Compound & Symmetry & Functional & Result \\
\hline
ordered Sr0.5Ca0.5Sn & Pmc2_1 & DFT (r2SCAN) & electron occupation of the 5s subshell per tin atom 1.6; tin 5s band centre (filled states only, Fermi level at zero) -7.53 eV; electron occupation of the 5p subshell per tin atom 3.6; tin 5p band centre (filled states only, Fermi level at zero) -2.25 eV \\
(NH4)4(HTeOF3)(HTeSO5F3)(SO4) & P1 & r²SCAN+rVV10 & electron occupation of the 2p subshell per nitrogen atom 4.2; VBM-referenced center of mass of the occupied N 2p partial DOS -6.68 eV; electron occupation of the 1s subshell per hydrogen atom 0.4; VBM-referenced center of mass of the occupied H 1s partial DOS -6.91 eV; electron occupation of the 5s subshell per tellurium atom 1.6; VBM-referenced center of mass of the occupied Te 5s partial DOS -8.05 eV \\
MnGeOS & P4/nmm & DFT (r2SCAN) & electron occupation of the 3d subshell per manganese atom 5.2; manganese 3d band centre (filled states only, Fermi level at zero) -3.97 eV; electron occupation of the 4s subshell per germanium atom 1.9; germanium 4s band centre (filled states only, Fermi level at zero) -8.37 eV; electron occupation of the 4p subshell per germanium atom 1.6; germanium 4p band centre (filled states only, Fermi level at zero) -4.72 eV \\
Ta3TeI7 & P6_3mc & r²SCAN+rVV10 & electron occupation of the 5d subshell per tantalum atom 4.0; VBM-referenced center of mass of the occupied Ta 5d partial DOS -2.18 eV; electron occupation of the 5s subshell per tellurium atom 1.8; VBM-referenced center of mass of the occupied Te 5s partial DOS -10.97 eV; electron occupation of the 5p subshell per tellurium atom 4.1; VBM-referenced center of mass of the occupied Te 5p partial DOS -2.62 eV \\
InAuZrMg & Pmmm & DFT (r2SCAN) & electron occupation of the 5p subshell per indium atom 2.7; indium 5p band centre (filled states only, Fermi level at zero) -2.70 eV \\
SnGe2Se3 & P2_1/m & r²SCAN+rVV10 & electron occupation of the 5s subshell per tin atom 1.7; VBM-referenced center of mass of the occupied Sn 5s partial DOS -6.53 eV; electron occupation of the 5p subshell per tin atom 2.0; electron occupation of the 4s subshell per germanium atom 1.7; VBM-referenced center of mass of the occupied Ge 4s partial DOS -7.60 eV; electron occupation of the 4p subshell per germanium atom 2.1 \\
FePSe & P21/c & DFT (r2SCAN) & electron occupation of the 3d subshell per iron atom 7.0; VBM-referenced center of mass of the occupied Fe 3d partial DOS -1.38 eV; electron occupation of the 3p subshell per phosphorus atom 3.4; VBM-referenced center of mass of the occupied P 3p partial DOS -3.59 eV; electron occupation of the 4p subshell per selenium atom 4.3; VBM-referenced center of mass of the occupied Se 4p partial DOS -3.80 eV \\
PtMg4La & Pmma & DFT (r2SCAN) & electron occupation of the 5d subshell per lanthanum atom 2.8; lanthanum 5d band centre (filled states only, Fermi level at zero) -1.45 eV; electron occupation of the 4f subshell per lanthanum atom 0.1; lanthanum 4f band centre (filled states only, Fermi level at zero) -1.31 eV; electron occupation of the 5d subshell per platinum atom 9.4; platinum 5d band centre (filled states only, Fermi level at zero) -3.53 eV \\
SnRh3Ti2 & P-3m1 & DFT (r2SCAN) & electron occupation of the 5p subshell per tin atom 3.0; tin 5p band centre (filled states only, Fermi level at zero) -4.07 eV \\
Sn4Sb2P & R-3m & r²SCAN+rVV10 & electron occupation of the 5p subshell per antimony atom 3.4; antimony 5p band centre (filled states only, Fermi level at zero) -2.92 eV; electron occupation of the 3p subshell per phosphorus atom 3.7; phosphorus 3p band centre (filled states only, Fermi level at zero) -3.37 eV \\
Sc3P2S & Immm & DFT (r2SCAN) & electron occupation of the 3d subshell per scandium atom 1.8; scandium 3d band centre (filled states only, Fermi level at zero) -3.49 eV; electron occupation of the 3p subshell per phosphorus atom 4.1; phosphorus 3p band centre (filled states only, Fermi level at zero) -3.37 eV; electron occupation of the 3p subshell per sulfur atom 4.8; sulfur 3p band centre (filled states only, Fermi level at zero) -5.09 eV \\
ordered Ba0.75Ca0.25Au & P4/mmm & DFT (r2SCAN) & electron occupation of the 5p subshell per barium atom 6.0; barium 5p band centre (filled states only, Fermi level at zero) -14.34 eV; electron occupation of the 5d subshell per gold atom 9.8; gold 5d band centre (filled states only, Fermi level at zero) -4.62 eV \\
Bi3Zr5N & P6_3/mcm & DFT (r2SCAN) & electron occupation of the 4d subshell per zirconium atom 3.1; zirconium 4d band centre (filled states only, Fermi level at zero) -2.31 eV; electron occupation of the 6s subshell per bismuth atom 1.6; bismuth 6s band centre (filled states only, Fermi level at zero) -12.09 eV; electron occupation of the 6p subshell per bismuth atom 3.5; bismuth 6p band centre (filled states only, Fermi level at zero) -3.85 eV \\
Pa3Tl2Se8 & C2/m & r²SCAN+rVV10 & electron occupation of the 4p subshell per selenium atom 4.3; VBM-referenced center of mass of the occupied Se 4p partial DOS -2.95 eV \\
Y3NiGa5 & P-62m & DFT (r2SCAN) & electron occupation of the 4d subshell per yttrium atom 2.1; yttrium 4d band centre (filled states only, Fermi level at zero) -2.37 eV; electron occupation of the 3d subshell per nickel atom 8.8; nickel 3d band centre (filled states only, Fermi level at zero) -2.11 eV; electron occupation of the 4s subshell per gallium atom 1.0; gallium 4s band centre (filled states only, Fermi level at zero) -6.80 eV \\
La2SbSe5 & Pbam & r²SCAN+rVV10 & electron occupation of the 5d subshell per lanthanum atom 1.8; electron occupation of the 4f subshell per lanthanum atom 0.2; lanthanum 4f band centre (filled states only, Fermi level at zero) -1.84 eV; electron occupation of the 5s subshell per antimony atom 1.8; antimony 5s band centre (filled states only, Fermi level at zero) -8.89 eV; electron occupation of the 5p subshell per antimony atom 2.5 \\
AuIrSr2N & P4/mmm & DFT (r2SCAN) & electron occupation of the 5d subshell per iridium atom 7.8; iridium 5d band centre (filled states only, Fermi level at zero) -2.90 eV; electron occupation of the 5d subshell per gold atom 9.9; gold 5d band centre (filled states only, Fermi level at zero) -4.53 eV; electron occupation of the 2p subshell per nitrogen atom 4.3; nitrogen 2p band centre (filled states only, Fermi level at zero) -5.11 eV \\
spinel Zr3N4 & - & DFT (r2SCAN) & electron occupation of the 4d subshell per zirconium atom 2.0; VBM-referenced center of mass of the occupied Zr 4d partial DOS -2.99 eV; electron occupation of the 2p subshell per nitrogen atom 4.2; VBM-referenced center of mass of the occupied N 2p partial DOS -2.34 eV \\
PtPdScY & F-43m & DFT (r2SCAN) & electron occupation of the 4d subshell per yttrium atom 2.1; yttrium 4d band centre (filled states only, Fermi level at zero) -2.96 eV; electron occupation of the 3d subshell per scandium atom 1.7; scandium 3d band centre (filled states only, Fermi level at zero) -2.53 eV; electron occupation of the 4d subshell per palladium atom 9.3; palladium 4d band centre (filled states only, Fermi level at zero) -3.47 eV \\
Sn3YBa & Cmcm & DFT (r2SCAN) & electron occupation of the 5p subshell per barium atom 6.0; barium 5p band centre (filled states only, Fermi level at zero) -14.12 eV; electron occupation of the 4d subshell per yttrium atom 2.0; yttrium 4d band centre (filled states only, Fermi level at zero) -2.08 eV; electron occupation of the 5s subshell per tin atom 1.5; tin 5s band centre (filled states only, Fermi level at zero) -7.50 eV \\
Pd4Zr2HfAs4 & Pm & DFT (r2SCAN) & electron occupation of the 4s subshell per arsenic atom 1.5; arsenic 4s band centre (filled states only, Fermi level at zero) -12.02 eV; electron occupation of the 4p subshell per arsenic atom 3.7; arsenic 4p band centre (filled states only, Fermi level at zero) -4.10 eV \\
PaHgTl2I6 & R3 & r²SCAN+rVV10 & electron occupation of the 5f subshell per protactinium atom 1.8; VBM-referenced center of mass of the occupied Pa 5f partial DOS -0.88 eV; electron occupation of the 5p subshell per iodine atom 5.2; VBM-referenced center of mass of the occupied I 5p partial DOS -2.58 eV \\
NbLiCs2Te4 & Fddd & r²SCAN+rVV10 & electron occupation of the 5p subshell per tellurium atom 4.7; VBM-referenced center of mass of the occupied Te 5p partial DOS -1.63 eV \\
GaTa4P & P4/mcc & DFT (r2SCAN) & electron occupation of the 3p subshell per phosphorus atom 3.4; phosphorus 3p band centre (filled states only, Fermi level at zero) -5.96 eV \\
Ir2Al3 & P-3m1 & DFT (r2SCAN) & electron occupation of the 5d subshell per iridium atom 8.2; iridium 5d band centre (filled states only, Fermi level at zero) -3.13 eV; electron occupation of the 3p subshell per aluminum atom 2.0; aluminum 3p band centre (filled states only, Fermi level at zero) -4.02 eV \\
CsRbGeOS2 & C2/m & r²SCAN+rVV10 & electron occupation of the 4p subshell per germanium atom 1.6; VBM-referenced center of mass of the occupied Ge 4p partial DOS -4.82 eV; electron occupation of the 2p subshell per oxygen atom 5.0; VBM-referenced center of mass of the occupied O 2p partial DOS -2.97 eV; electron occupation of the 3p subshell per sulfur atom 4.9; VBM-referenced center of mass of the occupied S 3p partial DOS -0.92 eV \\
UPtCdO6 & P-31c & DFT (r2SCAN) & electron occupation of the 4d subshell per cadmium atom 9.9; VBM-referenced center of mass of the occupied Cd 4d partial DOS -6.88 eV; electron occupation of the 5d subshell per platinum atom 7.6; VBM-referenced center of mass of the occupied Pt 5d partial DOS -4.05 eV; electron occupation of the 6d subshell per uranium atom 1.6; VBM-referenced center of mass of the occupied U 6d partial DOS -4.46 eV \\
Fe2CuH2As2O10 & P-1 & r²SCAN+U & electron occupation of the 4s subshell per arsenic atom 0.5; VBM-referenced center of mass of the occupied As 4s partial DOS -10.09 eV; electron occupation of the 4p subshell per arsenic atom 1.2; VBM-referenced center of mass of the occupied As 4p partial DOS -6.01 eV; electron occupation of the 2p subshell per oxygen atom 5.0; VBM-referenced center of mass of the occupied O 2p partial DOS -3.58 eV \\
MgSiB & R3m & DFT (r2SCAN) & electron occupation of the 3p subshell per silicon atom 3.0; silicon 3p band centre (filled states only, Fermi level at zero) -4.36 eV; electron occupation of the 2p subshell per boron atom 3.2; boron 2p band centre (filled states only, Fermi level at zero) -4.07 eV \\
Cr2InTlO8 & P-3m1 & DFT (r2SCAN) & electron occupation of the 6s subshell per thallium atom 1.9; VBM-referenced center of mass of the occupied Tl 6s partial DOS -1.58 eV; electron occupation of the 6p subshell per thallium atom 0.4; VBM-referenced center of mass of the occupied Tl 6p partial DOS -2.50 eV; electron occupation of the 5s subshell per indium atom 0.4; VBM-referenced center of mass of the occupied In 5s partial DOS -5.68 eV \\
InFeSr2O5 & Cmc2_1 & r²SCAN+U & electron occupation of the 2p subshell per oxygen atom 5.2; VBM-referenced center of mass of the occupied O 2p partial DOS -1.67 eV \\
ZnIr8Y3 & R3m & DFT (r2SCAN) & electron occupation of the 4d subshell per yttrium atom 2.2; yttrium 4d band centre (filled states only, Fermi level at zero) -3.01 eV; electron occupation of the 5d subshell per iridium atom 8.0; iridium 5d band centre (filled states only, Fermi level at zero) -3.04 eV; electron occupation of the 3d subshell per zinc atom 10; zinc 3d band centre (filled states only, Fermi level at zero) -7.53 eV \\